Simulation summary

hydroxylated m-ZrO2(-111) at a bridging OH coverage of 4.5 nm⁻², surface Zr atom (bonded to 6 O, and to O of the adsorbate; 1.2 Å below the adsorbate-free surface's top heavy atom) beside reacted EtCOOH (split into C3H5O2 (on Zr) and H (on O)), adsorbate coverage of 0.75 per nm² / r²SCAN+rVV10 (remark: other products may be lower) / shortest Zr-O bond distance: 2.07 Å / longest Zr–O bond length: 2.26 Å / distance from surface Zr to the bonded O atom of the adsorbate: 2.18 Å